* h-BN (P63/mmc), B on N's site, at the measured lattice, charge 0: r2SCAN meta-GGA (remark: such values missed their lab check, which had only other elements) initial-state B 1s core-level binding energy shift relative to the pristine crystal for an atom 0.0 Å from the defect center -3.38 eV, ΔEB(B 1s) relative to the perfect crystal (initial state, mean of 3 atoms 1.6 Å from the defect centre) -1.56 eV, ΔEB(B 1s) relative to the perfect crystal (initial state, mean of 3 atoms 2.9 Å from the defect centre) 0.15 eV, initial-state B 1s core-level binding energy shift relative to the pristine crystal for an atom 3.0 Å from the defect center 0.13 eV, ΔEB(B 1s) relative to the perfect crystal (initial state, mean of 4 atoms 3.9 Å from the defect centre) -0.20 eV